First-principles data

We ran r²SCAN+rVV10 on a surface Al atom (bonded to 9 Al, and to 2 O of the adsorbate; 0.1 Å above the adsorbate-free surface's top heavy atom) beside the adsorbed product of the step O2 → O* + O* (O2 dissociates at its O-O bond) on bare Al(111) slab (adsorption density 0.91 nm⁻²) (remark: the product may have lower forms) and found that its minimum Al–Al bond length is 2.77 Å, its maximum Al–Al bond length is 3.02 Å and its distance from surface Al to the bonded O atom of the adsorbate is 1.82 Å.